Calculated properties

Task: estimate the r²SCAN+rVV10 result for the reaction Si2Cl6 → SiCl3* + SiCl3* at a full inhibitor layer of aniline (bound by aniline → C6H6N* + ½ H2; 4.5 per nm²) on bare TiN(100) (1.78 nm² cell) (remark: not checked against measurements; a higher saddle may lie on the way; its electronic state is in doubt; other bonds change too; the inhibitors move aside, over an unknown barrier).
Answer: ETS − EIS, with the adsorbed state as initial state (IS) 3.16 eV

Task: estimate the optB88-vdW//r²SCAN+rVV10 result for the reaction F* + Hf(MeCp)2Me(OMe) → Me* + Hf(MeCp)2F(OMe) (Hf(MeCp)2Me(OMe) = methoxo(methyl)bis(methylcyclopentadienyl)hafnium) on a-HfO2 with 6.7 F/nm² (1.19 nm² cell) (remark: r2SCAN+rVV10 missed its lab check on barriers; a lower path may exist; one patch of a glass that a learned potential made; the slab has a lower form).
Answer: ETS − EIS, with the adsorbed state as initial state (IS) 1.61 eV and ΔE‡ relative to the separated reactants -0.42 eV

Q: What does r²SCAN+rVV10 give for the reaction C6H5S* + H2 → PhSH + H* at a full inhibitor layer of benzenethiol (bound by PhSH → C6H5S* + ½ H2; 2.0 per nm²) on bare (110) face of tungsten (1.48 nm² cell) (remark: this method missed its lab check on layers' densities and losses; a lower path may exist; the products lie above the transition state)?
A: The ETS − EIS, with the adsorbed state as initial state (IS) is 1.00 eV, the ΔE‡ relative to the separated reactants is 0.94 eV and the maximum activation energy from any minimum along the reaction path is 2.19 eV.

Task: estimate the rev-vdW-DF2//r²SCAN+rVV10 result for the reaction Ru(dmpd)* + H2 → RuH* + Hdmpd on hydroxylated monoclinic ZrO2(-111), with 4.5 bridging OH per nm², carrying the product of O-H* + Ru(dmpd)2 → O-Ru(dmpd)* + Hdmpd (1.33 nm² cell) (remark: not checked against measurements; includes a rearrangement of the surface; the precursor's own reaction is doubtful).
Answer: ETS − EIS, with the adsorbed state as initial state (IS) 0.84 eV

Q: What does rev-vdW-DF2//r²SCAN+rVV10 give for the reaction Hf(MeCp)2Me2 → Hf(MeCp)2Me* + Me* (Hf(MeCp)2Me2 = dimethylbis(methylcyclopentadienyl)hafnium) on bare (0001) face of ruthenium (1.57 nm² cell) (remark: r2SCAN+rVV10 missed its lab check on barriers; a higher saddle may lie on the way; a lower path may exist; the adsorbed molecule has a nearly broken bond)?
A: The ETS − EIS, with the adsorbed state as initial state (IS) is 0.33 eV.

Task: estimate the r²SCAN+rVV10 result for the reaction C4H10O3P* + H2O → BuPO3H2 + OH* at a full inhibitor layer of butylphosphonic acid (bound by BuPO3H2 → PC4H10O3* + ½ H2; 5.4 per nm²) on bare Co(0001) (1.47 nm² cell) (remark: this method missed its lab check on layers' densities and losses; a lower path may exist; a structure isn't fully relaxed).
Answer: ETS − EIS, with the adsorbed state as initial state (IS) 0.93 eV and ΔE‡ relative to the separated reactants 0.66 eV

Q: What does rev-vdW-DF2//r²SCAN+rVV10 give for the reaction O-H* + Ru(acac)2(CO)2 → O-Ru(acac)(CO)2* + Hacac (Ru(acac)2(CO)2 = bis(acetylacetonato)dicarbonylruthenium) on a-Al2O3 with an OH site density of 7.2 sites/nm² (2.22 nm² cell) (remark: r2SCAN+rVV10 missed its lab check on barriers; one patch of a glass that a learned potential made; the slab has a lower form)?
A: The ETS − EIS, with the adsorbed state as initial state (IS) is 1.72 eV and the ΔE‡ relative to the separated reactants is 0.41 eV.

Task: estimate the optB88-vdW//r²SCAN+rVV10 result for the reaction Mo(CO)6 → Mo(CO)5* + CO on α-cristobalite SiO2(101) with 4.9 single silanols per nm² (1.63 nm² cell) (remark: r2SCAN+rVV10 missed its lab check on barriers).
Answer: ETS − EIS, with the adsorbed state as initial state (IS) 1.29 eV and ΔE‡ relative to the separated reactants 0.62 eV

Q: What does optB88-vdW//r²SCAN+rVV10 give for the reaction Cl* + MoOCl4 → MoOCl5* (bound by one of its O in the place of that Cl) on Si(100) (2×1) reconstructed surface with every dimer atom capped by one Cl (1.18 nm² cell) (remark: r2SCAN+rVV10 missed its lab check on barriers)?
A: The ETS − EIS, with the adsorbed state as initial state (IS) is 0.95 eV and the ΔE‡ relative to the separated reactants is 0.37 eV.

Q: What does optB88-vdW//r²SCAN+rVV10 give for the reaction C4H12NOSi* + H2 → C4H13NOSi + H* at a full inhibitor layer of bis(dimethylamino)dimethylsilane (bound by SiMe2(NMe2)2 + H* → SiC4H12N* + C2H7N; 2.8 per nm²) on wurtzite CoO(0001) with 5.7 bridging OH per nm² (a model of native cobalt oxide) (1.40 nm² cell) (remark: r2SCAN+rVV10 missed its lab check on layers' densities and losses; this method nearly closes the oxide's gap)?
A: The ETS − EIS, with the adsorbed state as initial state (IS) is 0.70 eV, the ΔE‡ relative to the separated reactants is 0.62 eV, the energy of the adsorbed products relative to the separated reactants is 0.52 eV, the net reaction energy with reactants and products at infinite separation is 1.39 eV and the ΔE_des (gaseous product) is 0.87 eV.

Q: What does r²SCAN+rVV10 give for the reaction N-H* + Ru(PhEt)(Et-chd) → N-Ru(Et-chd)(PhEt·H)* (Ru(PhEt)(Et-chd) = (1-ethyl-1,4-cyclohexadiene)(ethylbenzene)ruthenium) on amorphous Si3N4 with 4.3 F and 4.3 NH per nm² (1.16 nm² cell) (remark: this method missed its lab check on barriers; a higher saddle may lie on the way; a lower path may exist; crowded by its periodic images; its edge-sharing tetrahedra may be unusually reactive; one patch of a glass that a learned potential made; the slab has a lower form)?
A: The ETS − EIS, with the adsorbed state as initial state (IS) is 2.38 eV.

Task: estimate the optB88-vdW//r²SCAN+rVV10 result for the reaction C4H9S* + H2 → BuSH + H* at a full inhibitor layer of butanethiol (bound by BuSH + OH* → C4H9S* + H2O; 4.1 per nm²) on Mo native oxide, modeled as a-MoO3 with 4.1 OH/nm² (1.46 nm² cell) (remark: r2SCAN+rVV10 missed its lab check on layers' densities and losses; a lower path may exist; one patch of a glass that a learned potential made).
Answer: ETS − EIS, with the adsorbed state as initial state (IS) 1.42 eV and ΔE‡ relative to the separated reactants 1.32 eV